DFT results

* alpha-diarsenic tritelluride, Ti_i: DD-RSH-CAM (remark: this charge state isn't settled) dNN(Ti–Te) at q = +4 2.62 Å, dNN(Ti–Te) at q = +3 2.62 Å, dNN(Ti–As) at q = 0 2.62 Å, dNN(Ti–As) at q = -4 2.60 Å